Formula & Symmetry & System & measured & Method & Result \\
\hline
Nb$_{2}$CSe$_{2}$ & P$\bar{3}$m1 & - & - & r²SCAN+rVV10 & calculated density 6.80 g/cm³; cohesive energy 6.26 eV atom⁻¹; DOS at E$_{F}$ 0.194 per eV per atom \\
Ta$_{2}$VC$_{3}$ & P$\bar{3}$m1 & - & - & DFT (r2SCAN) & calculated density 11.85 g/cm³; decomposition energy ΔE$_{d}$ (compound minus competing phases) 48 meV atom⁻¹; cohesive energy 7.85 eV atom⁻¹; DOS at E$_{F}$ 0.31 per eV per atom \\
Ba$_{2}$RuO$_{3}$ & Immm & - & - & DFT (r2SCAN) & calculated density 6.68 g/cm³; decomposition energy ΔE$_{d}$ (compound minus competing phases) 87 meV atom⁻¹; cohesive energy 5.32 eV atom⁻¹ \\
Pd3SnGe2 & Pnma & - & - & DFT (r2SCAN) & calculated density 9.36 g/cm³; decomposition energy ΔE$_{d}$ (compound minus competing phases) 8 meV atom⁻¹; cohesive energy 4.31 eV atom⁻¹; DOS at E$_{F}$ 0.25 per eV per atom \\
Zr$_{4}$O & R$\bar{3}$ & - & - & DFT (r2SCAN) & calculated density 6.61 g/cm³; decomposition energy ΔE$_{d}$ (compound minus competing phases) 0 meV atom⁻¹; cohesive energy 6.34 eV atom⁻¹; DOS at E$_{F}$ 0.34 per eV per atom \\
TlSe-type TlInS2 & I4/mcm & - & - & DFT (r2SCAN) & calculated density 6.09 g/cm³; decomposition energy ΔE$_{d}$ (compound minus competing phases) 18 meV atom⁻¹; cohesive energy 3.28 eV atom⁻¹ \\
MoC & Fmmm & without spin polarization & MoC (WC type, P-6m2): density = 8.774 g/cm³ (298 K, theoretical, from lattice constants) & DFT (r2SCAN) & calculated density 8.34 g/cm³; cohesive energy 6.52 eV atom⁻¹; DOS at E$_{F}$ 0.454 per eV per atom \\
Tc$_{3}$Ge$_{5}$ & P$\bar{4}$n2 & - & - & DFT (r2SCAN) & calculated density 8.93 g/cm³; decomposition energy ΔE$_{d}$ (compound minus competing phases) 13 meV atom⁻¹; cohesive energy 4.97 eV atom⁻¹; DOS at E$_{F}$ 0.42 per eV per atom \\
Er$_{6}$MnAl$_{5}$O$_{18}$ & P$\bar{1}$ & - & - & r²SCAN0 & calculated density 8.19 g/cm³; decomposition energy ΔE$_{d}$ (compound minus competing phases) 17 meV atom⁻¹ \\
BaZnGeO & P4/nmm & - & - & r²SCAN+rVV10 & calculated density 6.13 g/cm³; decomposition energy ΔE$_{d}$ (compound minus competing phases) 170 meV atom⁻¹; cohesive energy 4.04 eV atom⁻¹; DOS at E$_{F}$ 0.17 per eV per atom \\
Al$_{2}$Te$_{2}$Se & Cmc2$_{1}$ & - & - & r²SCAN+rVV10 & calculated density 4.31 g/cm³; decomposition energy ΔE$_{d}$ (compound minus competing phases) 35 meV atom⁻¹; cohesive energy 3.68 eV atom⁻¹ \\
Ni$_{2}$Pt$_{3}$ & I4/mmm & - & - & DFT (r2SCAN) & calculated density 17.19 g/cm³; decomposition energy ΔE$_{d}$ (compound minus competing phases) 3 meV atom⁻¹; cohesive energy 5.39 eV atom⁻¹; DOS at E$_{F}$ 0.89 per eV per atom \\
TaVAuC & P$\bar{3}$m1 & - & - & DFT (r2SCAN) & calculated density 13.30 g/cm³; cohesive energy 6.37 eV atom⁻¹; DOS at E$_{F}$ 0.471 per eV per atom \\
BaLaZn$_{3}$ & Cmcm & - & - & r²SCAN+rVV10 & calculated density 5.69 g/cm³; decomposition energy ΔE$_{d}$ (compound minus competing phases) 58 meV atom⁻¹; cohesive energy 2.55 eV atom⁻¹; DOS at E$_{F}$ 0.98 per eV per atom \\
KBaScWO$_{6}$ & F$\bar{4}$3m & - & - & DFT (r2SCAN) & calculated density 6.26 g/cm³; decomposition energy ΔE$_{d}$ (compound minus competing phases) -5 meV atom⁻¹; cohesive energy 6.18 eV atom⁻¹ \\
Ca$_{2}$Y$_{4}$NiGaGe$_{4}$ & P2$_{1}$/m & - & - & DFT (r2SCAN) & calculated density 5.11 g/cm³; decomposition energy ΔE$_{d}$ (compound minus competing phases) 100 meV atom⁻¹; cohesive energy 4.40 eV atom⁻¹; DOS at E$_{F}$ 0.37 per eV per atom \\
HfTi$_{2}$Fe$_{6}$Si$_{3}$ & Immm & - & - & r²SCAN+rVV10 & calculated density 8.27 g/cm³; decomposition energy ΔE$_{d}$ (compound minus competing phases) 69 meV atom⁻¹; cohesive energy 5.52 eV atom⁻¹ \\
ErMn$_{2}$Si$_{2}$ & I4/mmm & - & - & DFT (r2SCAN) & calculated density 7.15 g/cm³; decomposition energy ΔE$_{d}$ (compound minus competing phases) -56 meV atom⁻¹; DOS at E$_{F}$ 0.37 per eV per atom \\
Y8Bi7Te9 & P-4m2 & - & - & r²SCAN+rVV10 & calculated density 7.81 g/cm³; decomposition energy ΔE$_{d}$ (compound minus competing phases) 21 meV atom⁻¹; cohesive energy 4.36 eV atom⁻¹; DOS at E$_{F}$ 0.16 per eV per atom \\
ordered Sc$_{0.8}$In$_{0.2}$N & I4/m & - & - & DFT (r2SCAN) & calculated density 5.21 g/cm³; decomposition energy ΔE$_{d}$ (compound minus competing phases) 59 meV atom⁻¹; cohesive energy 5.94 eV atom⁻¹ \\
Nb$_{9}$O$_{21}$(PO$_{4}$) & I$\bar{4}$ & - & - & DFT (r2SCAN) & calculated density 4.48 g/cm³; decomposition energy ΔE$_{d}$ (compound minus competing phases) -8 meV atom⁻¹; cohesive energy 6.64 eV atom⁻¹ \\
Ti3Os2Cd2 & I4/mmm & - & - & DFT (r2SCAN) & calculated density 10.62 g/cm³; decomposition energy ΔE$_{d}$ (compound minus competing phases) 62 meV atom⁻¹; cohesive energy 5.05 eV atom⁻¹; DOS at E$_{F}$ 0.58 per eV per atom \\
Zn$_{3}$AsTe$_{2}$ & Cmc2$_{1}$ & - & - & DFT (r2SCAN) & calculated density 5.57 g/cm³; decomposition energy ΔE$_{d}$ (compound minus competing phases) 106 meV atom⁻¹; cohesive energy 2.32 eV atom⁻¹; DOS at E$_{F}$ 0.43 per eV per atom \\
HfAu & Cmcm & - & - & DFT (r2SCAN) & calculated density 15.74 g/cm³; decomposition energy ΔE$_{d}$ (compound minus competing phases) 84 meV atom⁻¹; cohesive energy 5.42 eV atom⁻¹; DOS at E$_{F}$ 0.69 per eV per atom \\